First-principles data

With PET-OMat-S (machine-learned potential), we obtain for Nb$_6$SnPb (space group Pm$\bar{3}$) a bulk modulus B of 140 GPa. With r2SCAN+rVV10, we obtain for Ca$_{Sr}$ (12-fold site) in Sr$_3$Zn$_2$Sn$_2$ (space group C2/m) (sublattice concentration 1/15) an energy of substitution of 0.2 eV. With hybrid DFT (HSE06), we obtain for Cl$_{Te}$ in ordered SnS$_{0.5}$SeTe$_{0.5}$ (space group C2/m) (sublattice concentration 1/4) (remark: doubtful: it includes the strain energy of another functional's geometry) an energy of substitution of -1.0 eV. With hybrid DFT (HSE06), we obtain for the (110) surface of WMo$_2$Co$_2$ (space group I4mm) (10.9 Å thick film) a magnetization M of 0.5 Bohr magnetons per atom. Calculations on Sc$_2$NiAs (space group Amm2) with MACE-MPA-0 (machine-learned potential) (remark: without LO-TO splitting) yield an ω$_{max}$(Γ) of 214 cm^-1. Calculations on the (010) surface of AgHgSI (space group P2$_1$2$_1$2$_1$) (7.6 Å thick film) with DFT (r2SCAN) yield a surface formation energy of 0.1 J m⁻². Calculations on Ti$_2$NbRu$_6$Al$_3$ (space group P$\bar{3}$m1) with OFR2 yield a density of states N(E) averaged over approximately E$_F$ ± 0.4 eV of 0.691 states/eV per atom. With DFT (r2SCAN), we obtain for a neutral Te vacancy (site 2 of 2) in WMoS2Te2 (space group P-3m1) (48-atom cell, from the pure elements) (remark: doubtful: it includes the strain energy of another functional's geometry) a formation enthalpy of 1.6 eV. With DFT-PBEsol, we obtain for the (100) surface of Na$_2$CrO$_4$ (space group I$\bar{4}$2m) (13.8 Å thick film) a surface formation energy of 0.3 J m⁻². Calculations on ordered Zn$_2$MgIn$_{0.25}$Ga$_{0.75}$ (space group P$\bar{1}$) with PET-OMAD-S (machine-learned potential) yield a Debye temperature from elastic wave velocities of 190.6 K. With PBEsol+D3(BJ), we obtain for PbSi2C3 (space group P3m1) a computed HOMO-LUMO gap of 0.000 eV. Calculations on V$_{Te}^{0}$ in La$_6$BiSb$_3$Te$_2$ (space group P$\bar{1}$) (36 atoms per supercell) with hybrid DFT (HSE06) yield a density of states N(E) averaged over approximately E$_F$ ± 0.4 eV of 0.354 states/eV per atom. With DFT (r2SCAN), we obtain for the (10$\bar{1}$0) surface of Sc$_6$ZnTe$_2$ (space group P$\bar{6}$2m) (20.0 Å thick film) a WF of 3.5 eV. Calculations on Bi$_{Sn}$ (4-fold site) in Sr$_2$Zn$_4$GaSn$_3$ (space group P$\bar{4}$m2) (sublattice concentration 1/12) with hybrid DFT (HSE06) (remark: doubtful: it includes the strain energy of another functional's geometry) yield an energy of substitution of 0.2 eV. With HSE03, we obtain for the (010) surface of CaSn$_2$Te$_3$ (space group Immm) (9.4 Å thick film) a computed E$_g$^dir of 1.090 eV. Calculations on the (110) surface of LaYAuZn (space group P4mm) (5.1 Å thick film) with hybrid DFT (HSE06) yield a computed E$_{gap}$ of 0.0 eV. Calculations on the (0001) surface of Fe$_7$Ni$_2$ (space group P$\bar{3}$m1) (21.9 Å thick film) with DFT-PBEsol yield a surface formation energy of 3.1 J m⁻². With DFT-PBEsol, we obtain for As$_{Sb}$ in ordered In$_{0.25}$Ga$_{0.75}$P$_{0.75}$Sb$_{0.25}$ (space group Pmm2) (sublattice concentration 1/4) a density of states N(E) averaged over approximately E$_F$ ± 0.4 eV of 0.030 states/eV per atom. With PET-OMAD-S (machine-learned potential), we obtain for V$_{Zr}^{0}$ in Sc$_2$ZrGaN (space group P4/mmm) (30-atom cell, μ$_i$ = μ$_i$(pure element)) a formation enthalpy of 1.8 eV. With hybrid DFT (HSE06), we obtain for the (10$\bar{1}$0) surface of ScAuSn (space group P6$_3$mc) (11.8 Å thick film) a computed E$_{gap}$ of 0.0 eV. Calculations on the (101) surface of Zr$_4$PdAg (space group P4/mmm) (12.6 Å thick film) with DFT (r2SCAN) yield a WF of 3.2 eV. Calculations on the (11$\bar{2}$0) surface of RuPt$_2$Au (space group R$\bar{3}$m) (8.3 Å thick film) with SOGGA yield a density of states N(E) averaged over approximately E$_F$ ± 0.2 eV of 1.456 states/eV per atom. With hybrid DFT (HSE06), we obtain for MnSnIn4S8 (space group R3m) (remark: not the ground state) a density of states N(E) averaged over approximately E$_F$ ± 0.4 eV of 0.140 states/eV per atom, a spin polarisation near the Fermi level of -3.49 % and a max. atomic spin moment m$_s$ of 3.931 μ_B. With DFT (r2SCAN), we obtain for Fe$_{Ru}$ in V$_5$RuGe$_2$ (space group P$\bar{4}$m2) (sublattice concentration 1/4) a density of states N(E) averaged over approximately E$_F$ ± 0.4 eV of 0.585 states/eV per atom. With hybrid DFT (HSE06), we obtain for Sr$_2$MgIn$_2$ (space group P4/mbm) a computed E$_{gap}$ of 0.0 eV. Calculations on Ga$_{In}$ (site 2 of 3) in Pt$_3$In$_2$ (space group P6$_3$/mmc) (sublattice concentration 1/16) with DFT-PBEsol yield a density of states N(E) averaged over approximately E$_F$ ± 0.4 eV of 0.215 states/eV per atom. Calculations on FeCo$_2$ (space group P4/mmm) with DFT (r2SCAN) yield a density of states N(E) averaged over approximately E$_F$ ± 0.4 eV of 0.648 states/eV per atom, a spin polarisation near the Fermi level of -59.03 % and a max. atomic spin moment m$_s$ of 3.019 μ_B. Calculations on W$_{Sc}$ in ScPtGa (space group P$\bar{6}$2m) (x_W = 11.1%) with hybrid DFT (HSE06) yield a density of states N(E) averaged over approximately E$_F$ ± 0.4 eV of 0.408 states/eV per atom. Calculations on ordered Pb$_2$SnS$_{1.5}$Se$_{1.5}$ (space group Cm) with DFT (r2SCAN) yield a heat of formation of -0.6 eV per atom. Calculations on a neutral O vacancy (next to 1 Bi and 1 Sc) in ScBiO3 (space group P-1) (30-atom cell) with hybrid DFT (HSE06) yield a computed widest gap in the density of states around E$_F$ of 1.807 eV and a computed HOMO-LUMO gap of 1.807 eV. Calculations on Sc$_{Ir}^{0}$ in Sc$_2$IrCu (space group Fm$\bar{3}$m) (32-atom cell, μ$_i$ = μ$_i$(pure element)) with r2SCAN+SOC yield a formation enthalpy of 3.5 eV. With hybrid DFT (HSE06), we obtain for Ta substituting for Mg in MgB4 (space group Pnma) (1 in 8) (remark: doubtful: the moment doesn't fit the electron count, so bands are partly filled on this k-mesh) a computed HOMO-LUMO gap of 0.000 eV, a net spin magnetic moment per cell of 0.750 μ_B and a max. atomic spin moment m$_s$ of 0.347 μ_B.